Formula  Space group  Method  Calculated band gap [eV]
RbBiO2  R-3m  DFT (PBE)  0.85
MgCd2O3  P-3m1  GW (G0W0 from PBE)  1.52